Calculated properties

monoclinic InAl7N5AsP2 (space group Pm)
functional: r²SCAN+D3(BJ)
excess enthalpy over a mechanical mixture of Pm InAl7N5P3 and Pm InAl7N5As3: -4.243 meV/atom

rhombohedral NiPtF6 (space group R-3), -0.75% (10-10) biaxial strain
functional: r²SCAN+rVV10
net magnetization: 0.25 μ_B/atom
measured: unstrained NiPtF6 (LiSbF6 type, R-3): saturation moment per atom = 0.136 μB (4.2 K, magnetization vs 1/H)

tetragonal WSi (space group P4/nmm)
functional: DFT-PBEsol
lowest zone-center optical phonon frequency (negative if imaginary): 171.4 1/cm

monoclinic PdAlTe4 (space group C2/m), -0.8% (001) biaxial strain
functional: DFT-r2SCAN
V/N: 26.3 Å^3/atom

B20 RuGe (space group P213)
functional: PET-OMat-S (machine-learned potential)
lowest zone-center optical phonon frequency (negative if imaginary): 105.6 1/cm

cubic NiRh3Al8 (space group Pm-3m)
functional: DFT-PBEsol
formation energy from the elements: -0.59 eV per atom

trigonal In4NAs2Sb (space group P3m1)
functional: DFT (LDA)
V/N: 25.6 Å^3/atom

cubic VCr (space group Pm-3m)
functional: WC
remark: doubtful: it includes the strain energy of another functional's geometry
mixing energy relative to V and Cr in the Im-3m structure: -81.95 meV/atom

triclinic Li6Br2I3Cl (space group P1)
functional: PET-OMat-S+D3(BJ) (machine-learned potential)
compression modulus: 21 GPa

HfTaNi6 (space group P-6m2)
functional: AM05
formation energy from the elements: -0.46 eV per atom

orthorhombic Ti2Al (space group Cmcm), using the V2Al cell parameters
functional: DFT-PBEsol
density of electronic states g(E) within roughly 0.2 eV on either side of the Fermi level: 1.230 states/eV per atom
DOS spin polarization near EF: -0.04 %
highest spin moment of any atom: 0.213 μ_B
free-carrier plasma energy averaged over all directions: 3.651 eV
ρ × λ (directional average): 9.688 10⁻¹⁶ Ω m²

monoclinic Ag2ZnSiSe2S2 (space group C2)
functional: r²SCAN+D3(BJ)-ATM
formation energy from the elements: -0.56 eV per atom